Computed values

We ran r2SCAN+rVV10 on a (110)-oriented surface of TiTaWRu in P4mm (4.4 Å film) and found that its DOS near EF (about ±0.2 eV) is 1.177 states/eV per atom.
When a thin film exposing the (110) face of VPt3Zn2 (about 8 Å thick ({110} on the underlying tetragonal axes)) is calculated with r2SCAN, the DOS near EF (about ±0.2 eV) is 0.692 states/eV per atom.
When a (11-20)-oriented surface of PtCu2 in P-3m1 (8.0 Å film) is calculated with r2SCAN+SOC, the DOS near EF (about ±0.2 eV) is 0.551 states/eV per atom.
We ran TM on a (11-20)-oriented surface of Sc4C2SbTe in P-6m2 (5.2 Å film) and found that its DOS near EF (about ±0.2 eV) is 0.505 states/eV per atom.
When the (100) surface of AuCu2Zn in I-4m2 (5.6 Å film) is calculated with optB88-vdW, the DOS near EF (about ±0.2 eV) is 0.330 states/eV per atom.
When a (11-20)-oriented surface of MgTi5 in P-6m2 (8.8 Å film) is calculated with LDA, the DOS near EF (about ±0.2 eV) is 1.314 states/eV per atom.
When the (010) surface of Au2GaTe3 in Cc (19.7 Å film) is calculated with r2SCAN+SOC, the DOS near EF (about ±0.2 eV) is 0.441 states/eV per atom.
When Y2RhSn in P21/m is calculated with optB88-vdW, the DOS near EF (about ±0.2 eV) is 0.507 states/eV per atom.